According to GGA-PBEsol, Ta diffusion along the (10-12)[1-210] symmetric tilt grain boundary in hcp Ru (remark: the same calculation in r2SCAN missed its lab check) has an energy of the substitutional Ta above the most stable state of Ta there of 0.00 eV and an energy of the pair of substitutional Ta and a vacancy on Ru sites above the most stable state of Ta there of 1.59 eV.